Calculated properties

Compound  System  Method  Length of the new Si-H bond in the product (shorter of two) [Å]  Length of the new Si-H bond in the product (longer of two) [Å]
H-covered Si(110) with one adatom bound to each topmost Si  etch step (*Si)(*SiH)2SiH + H2(g) → (*SiH)2SiH2 + *SiH (H2 breaking the Si-Si back bond), 1.25 nm² cell  r²SCAN+rVV10  1.49  1.49